Simulation summary

Q: What does PBEsol give for CoAgCu5 (R3m)?
A: The magnetic moment is 0.23 μ_B/atom.

Q: What does PBEsol give for CoNiCu (No. 156) (at 12 GPa)?
A: The magnetic moment is 0.67 μ_B/atom.

Task: estimate the PBEsol result for MgMnTeO6 (No. 149) (at 8 GPa) (remark: not the ground state).
Answer: magnetic moment 0.33 μ_B/atom

Q: What does PBEsol give for CaMnTeSO8 (P3m1)?
A: The magnetic moment is 0.42 μ_B/atom.

Q: What does PBEsol give for Ti2Co8NiGa (P3m1)?
A: The magnetic moment is 0.57 μ_B/atom.

Q: What does LDA give for MnPt6Ni (No. 123)?
A: The magnetic moment is 0.56 μ_B/atom.

Q: What does r2SCAN give for PuPt2Si2 (No. 129) ((001) in-plane biaxial strain of +1.5%) (remark: not the ground state)?
A: The magnetic moment is 1.07 μ_B/atom.

Q: What does r2SCAN give for VMnCoNi (No. 47) (remark: doubtful: it relaxed to a cell whose proportions differ from the given one's by over 8%)?
A: The magnetic moment is 0.70 μ_B/atom.